Calculated properties

AlSbO3 (R-3, No. 148) (600 K) was studied in r2SCAN+rVV10, where its third-order force as a percentage of the second-order force for classical thermal displacements equals 20, its percent of heat-carrying phonon scattering due to four-phonon processes equals 4 and its percentage contribution of tunneling to thermal conductivity equals 3.
AgGa5Se8 (C2, No. 5) (300 K) was studied in r2SCAN, where its median phonon MFP for thermal transport equals 81 nm, its median v_g (heat carriers) equals 1.8 km/s and its κ-weighted median phonon relaxation time equals 38 ps.
Within r2SCAN, BaSi2B2O8 (Pnma) (at 600 K) is found to have a frequency at 50% cumulative lattice thermal conductivity for 100 nm grains of 73 cm-1 and a frequency at 90% cumulative lattice thermal conductivity for 100 nm grains of 489 cm-1.
Within r2SCAN, BaMg2Ge2 (I4/mmm, No. 139) is found to have a plasma energy ħω_p of 1.9 eV, a Fermi-surface rms of the electron group velocity of 0.47 ×10⁶ m/s, a logarithmic average phonon frequency ω_log of 13 meV, a coupling-weighted RMS phonon energy of 16 meV, an electron-phonon coupling constant λ times mean square phonon energy of 56 meV² and a phonon energy at which the cumulative electron-phonon coupling λ(ω) reaches half its total of 11 meV.